First-principles data

Q: What does QSGW with the vertex give for tetragonal As2O5?
A: The vertex-corrected QSGW band gap is 5.59 eV and the E_g^dir (QSGW + vertex) is 5.59 eV.

Task: estimate the B3LYP result for Tb2Ti2O7 (#12) (remark: 4f levels left out).
Answer: computed VBM–CBM gap 5.87 eV

Task: estimate the DFT (r2SCAN) result for ErHfZnSi2 (Pmmn).
Answer: cell volume per atom 17.9 A^3/atom

Q: What does DFT (r2SCAN) give for MgGa2C2 (P-3m1)?
A: The cell volume per atom is 17.6 A^3/atom.

Q: What does DFT (r2SCAN) give for ScNb(BO3)2 (#148)?
A: The net spin moment is 0.00 μ_B/atom.

Task: estimate the r2SCAN+U result for BeTi2O4 (#14).
Answer: calculated density 4.03 g cm⁻³ and energy relative to competing phases 6 meV/atom

Task: estimate the DFT (r2SCAN) result for ScGaSiO5 (#2).
Answer: cell volume per atom 11.2 A^3/atom

Task: estimate the r2SCAN+rVV10 result for LaScSnO5 (#62).
Answer: net spin moment 0.00 μ_B/atom